Calculated properties

| compound | symmetry | theory | result |
|---|---|---|---|
| HfSnS4 | No. 74 | PET-MAD-S 1.6 (machine-learned potential) | G_Hill 27.74 GPa; Hill-averaged Young's modulus 68.87 GPa; maximum phonon frequency at Γ (simulation cell) 333.6 1/cm; mixing energy relative to SnS2 and HfS2 in the Fd-3m structure 35.73 meV/atom; ν_H 0.241; polycrystalline P-wave velocity 4.025 km s⁻¹ |
| CsRbCd8P4Bi2 | No. 12 | PET-OMAD-S (machine-learned potential) | G_Hill 17.31 GPa; Hill-averaged Young's modulus 44.96 GPa; maximum phonon frequency at Γ (simulation cell) 280.1 1/cm; mixing energy relative to RbCd4P2Bi and CsCd4P2Bi in the R-3m structure 1.376 meV/atom; ν_H 0.299; polycrystalline P-wave velocity 3.118 km s⁻¹ |